Computed values

| Compound | Symmetry | Functional | Remark | Energy of mixing from Hg2Br3I and Hg2Cl3I in the Pmm2 structure [meV/atom] |
|---|---|---|---|---|
| Hg4BrCl5I2 | Fmm2 | r2SCAN+D4 | doubtful: it includes the strain energy of another functional's geometry | 4.398 |
| Hg4Br3Cl3I2 | Fmm2 | HSE06+D3(BJ) | doubtful: the cell and its end members may not have kept one structure | 3.087 |